DFT results

hybrid DFT (HSE06) predicts that the (100) face of tetragonal LaCuRhGe<sub>2</sub> (space group I-4m2) (6.3 Å film) has a near-Fermi-level density of states (DOS, window half-width ≈ 0.2 eV) of 0.403 states/eV per atom.
hybrid DFT (HSE06) gives the (10-11) face of rhombohedral Rh<sub>4</sub>NiSi<sub>2</sub> (space group R-3m) (10.3 Å film) a near-Fermi-level density of states (DOS, window half-width ≈ 0.2 eV) of 0.291 states/eV per atom, an electron spin polarization in an energy window around E<sub>F</sub> of 14.73 % and a maximum spin magnetic moment on a single atom of 1.315 μ_B.
DFT (PBEsol) gives the (11-20) face of hexagonal Ti<sub>4</sub>RuAlN<sub>2</sub> (space group P-6m2) (7.3 Å film) a near-Fermi-level density of states (DOS, window half-width ≈ 0.2 eV) of 0.720 states/eV per atom.
DFT (r2SCAN) gives the (010) face of orthorhombic Ag<sub>2</sub>NiGaF<sub>8</sub> (space group Cmmm) (3.7 Å film) a near-Fermi-level density of states (DOS, window half-width ≈ 0.2 eV) of 0.303 states/eV per atom and a maximum spin magnetic moment on a single atom of 1.496 μ_B.
AM05 predicts that the (100) surface of LaPtAuSi2 (space group P4/nmm) (10.8 Å film) has a near-Fermi-level density of states (DOS, window half-width ≈ 0.2 eV) of 0.499 states/eV per atom.
rMS-RPBEl predicts that a (11-20) thin film of HfTe (about 7 Å thick, with S for the outermost Te) has a near-Fermi-level density of states (DOS, window half-width ≈ 0.2 eV) of 0.480 states/eV per atom.
DFT (PBEsol) predicts that a (110) thin film of Y<sub>2</sub>ZnIn (about 8 Å thick, with Cd for the outermost In) (remark: doubtful) has a near-Fermi-level density of states (DOS, window half-width ≈ 0.2 eV) of 0.982 states/eV per atom.
OFR2 predicts that Mo2AlC (space group R3m) has a near-Fermi-level density of states (DOS, window half-width ≈ 0.2 eV) of 0.546 states/eV per atom and a mean Fermi velocity ⟨v<sub>F</sub>⟩ of 4.286 10⁵ m/s.
DFT (r2SCAN) predicts that the (100) surface of TiRh5 (space group Cmmm) (5.7 Å film) has a near-Fermi-level density of states (DOS, window half-width ≈ 0.2 eV) of 1.381 states/eV per atom.
hybrid DFT (HSE06) gives hexagonal Be<sub>2</sub>Hf (space group P6/mmm) a near-Fermi-level density of states (DOS, window half-width ≈ 0.2 eV) of 0.397 states/eV per atom and a mean Fermi velocity ⟨v<sub>F</sub>⟩ of 6.801 10⁵ m/s.
DFT (r2SCAN) predicts that the (101) face of tetragonal Tb<sub>2</sub>BiO<sub>2</sub> (space group I4/mmm) (3.7 Å film) has a near-Fermi-level density of states (DOS, window half-width ≈ 0.2 eV) of 0.342 states/eV per atom, an electron spin polarization in an energy window around E<sub>F</sub> of -15.44 % and a maximum spin magnetic moment on a single atom of 5.817 μ_B.
DFT (PBEsol) gives the (110) face of monoclinic Au<sub>7</sub>Ag<sub>2</sub>In<sub>2</sub> (space group C2/m) (12.4 Å film) (remark: doubtful: the cells may differ in a second way, such as a distortion that only some of them made, so their differences needn't come from the stated change) a near-Fermi-level density of states (DOS, window half-width ≈ 0.2 eV) of 0.391 states/eV per atom.
DFT (PBEsol) predicts that tetragonal Ca<sub>5</sub>Mg<sub>4</sub>Al (space group P4/mmm) has a near-Fermi-level density of states (DOS, window half-width ≈ 0.2 eV) of 0.791 states/eV per atom.
DFT (PBEsol) gives cubic ZrRhZnIn (space group F-43m) a near-Fermi-level density of states (DOS, window half-width ≈ 0.2 eV) of 0.434 states/eV per atom, a mean Fermi velocity ⟨v<sub>F</sub>⟩ of 2.765 10⁵ m/s, a VRH shear modulus G of 33.74 GPa, an isotropic Young's modulus in the Voigt–Reuss–Hill (VRH) scheme of 93.98 GPa, an elastic stiffness coefficient c<sub>11</sub> of 160.2 GPa and an elastic stiffness coefficient c<sub>12</sub> of 138.9 GPa.
r2SCAN+D3(BJ) predicts that the (110) face of cubic MgYAuCu (space group F-43m) (4.7 Å film) has a near-Fermi-level density of states (DOS, window half-width ≈ 0.2 eV) of 0.904 states/eV per atom.
SCAN+rVV10 predicts that an isolated sheet of rhombohedral SnTe<sub>2</sub> (space group R-3m) (2 layers) has a near-Fermi-level density of states (DOS, window half-width ≈ 0.2 eV) of 0.435 states/eV per atom.
r2SCAN+SOC predicts that the (101) face of tetragonal Nb<sub>5</sub>Ir<sub>4</sub>Pd (space group P4/mmm) (11.2 Å film) has a near-Fermi-level density of states (DOS, window half-width ≈ 0.2 eV) of 0.796 states/eV per atom.
HISS gives trigonal Y<sub>2</sub>ZrZn<sub>3</sub> (space group P-3m1) a near-Fermi-level density of states (DOS, window half-width ≈ 0.2 eV) of 0.581 states/eV per atom.
r2SCAN+D3(BJ) predicts that an isolated sheet of monoclinic TaWMoSe<sub>6</sub> (space group Cm) (1 layer) has a near-Fermi-level density of states (DOS, window half-width ≈ 0.2 eV) of 0.439 states/eV per atom.
r2SCAN+SOC predicts that La3Pt2In3 (space group P-62m) has a near-Fermi-level density of states (DOS, window half-width ≈ 0.2 eV) of 0.657 states/eV per atom.
MGGAC predicts that a (100) thin film of AuAg<sub>4</sub>In (about 13 Å thick (on the ordered crystal's own axes)) has a near-Fermi-level density of states (DOS, window half-width ≈ 0.2 eV) of 0.273 states/eV per atom.
optB88-vdW gives the (10-10) face of hexagonal ZrCu<sub>3</sub> (space group P6<sub>3</sub>/mmc) (9.7 Å film) a near-Fermi-level density of states (DOS, window half-width ≈ 0.2 eV) of 0.617 states/eV per atom.
r2SCAN+rVV10 gives the (10-10) face of hexagonal Y<sub>3</sub>Rh<sub>2</sub>NiIn<sub>3</sub> (space group P-62m) (6.4 Å film) a near-Fermi-level density of states (DOS, window half-width ≈ 0.2 eV) of 0.627 states/eV per atom.
DFT-LDA predicts that Ta2W2Mo (space group R-3m) has a near-Fermi-level density of states (DOS, window half-width ≈ 0.2 eV) of 0.516 states/eV per atom.
AM05 gives the (110) face of cubic TiTcCoSn (space group F-43m) (4.3 Å film) a near-Fermi-level density of states (DOS, window half-width ≈ 0.2 eV) of 1.171 states/eV per atom, an electron spin polarization in an energy window around E<sub>F</sub> of -26.83 % and a maximum spin magnetic moment on a single atom of 0.389 μ_B.
hybrid DFT (HSE06) gives the (001) face of orthorhombic V<sub>11</sub>Ir (space group Immm) (18.7 Å film) a near-Fermi-level density of states (DOS, window half-width ≈ 0.2 eV) of 0.824 states/eV per atom.
MS-PBEl gives the (100) face of tetragonal BaIr<sub>2</sub>As<sub>2</sub> (space group I4/mmm) (6.1 Å film) a near-Fermi-level density of states (DOS, window half-width ≈ 0.2 eV) of 0.501 states/eV per atom.
DFT (PBEsol) gives the (10-11) surface of Y4SeS2 (space group R-3m) (6.6 Å film) a near-Fermi-level density of states (DOS, window half-width ≈ 0.2 eV) of 0.944 states/eV per atom.
r2SCAN+rVV10 predicts that the (11-20) surface of Co3Cu4 (space group R3m) (3.7 Å film) has a near-Fermi-level density of states (DOS, window half-width ≈ 0.2 eV) of 0.462 states/eV per atom and a maximum spin magnetic moment on a single atom of 2.093 μ_B.
MS-B86bl gives the (101) face of tetragonal HfCuGe<sub>2</sub> (space group P4/nmm) (6.9 Å film) a near-Fermi-level density of states (DOS, window half-width ≈ 0.2 eV) of 0.601 states/eV per atom.
DFT (PBEsol) predicts that the (010) face of orthorhombic Fe<sub>4</sub>Co<sub>4</sub>PtNi (space group Amm2) (7.2 Å film) has a near-Fermi-level density of states (DOS, window half-width ≈ 0.2 eV) of 1.149 states/eV per atom, an electron spin polarization in an energy window around E<sub>F</sub> of -61.87 % and a maximum spin magnetic moment on a single atom of 2.959 μ_B.
vdW-DF-cx predicts that tetragonal Pt<sub>2</sub>Au (space group I4/mmm) has a near-Fermi-level density of states (DOS, window half-width ≈ 0.2 eV) of 1.303 states/eV per atom and a mean Fermi velocity ⟨v<sub>F</sub>⟩ of 3.490 10⁵ m/s.